DFT results

freestanding (111)-oriented cubic Fm-3m ZrO2 thin film with a thickness of 8 cation layers, symmetry-restricted, without adsorbates by r2SCAN+rVV10 (remark: not checked against measurements; keeps its phase only while its symmetry is held; the k-mesh can miss a band edge) → IP (average of both sides) 7.20 eV, average electron affinity (EA) of the top and bottom surfaces 3.23 eV, calculated band gap (counting any surface states) 4.0 eV
free-standing HfO2 slab (parent phase: monoclinic P21/c, orientation: (110), cation layers: 8), NH3 adsorbed on both faces, 3 per 38 Å² on each by r2SCAN+rVV10 (remark: the same calculation in HSE06 missed its lab check; some molecules are loosely bound and turn easily; sensitive to the arrangement of H; the k-mesh can miss a band edge) → ionization energy (IE) from the bulk VBM to the mean vacuum level of the two faces 5.49 eV
a free-standing (010) film of 6 cation layers cut from antipolar orthorhombic (Pbca) Hf0.5Zr0.5O2, indexed on a 10.0 × 5.2 × 5.1 Å cell, Hf and Zr in alternate planes, at +1.5% biaxial strain, bare by one-shot HSE06 on r2SCAN+rVV10 orbitals and geometries (remark: this method missed its lab check; the k-mesh can miss a band edge) → E_vac − E_VBM(bulk) on the side with the higher vacuum level 9.67 eV, ionisation potential from the bulk valence band maximum at the lower-vacuum-level face 9.63 eV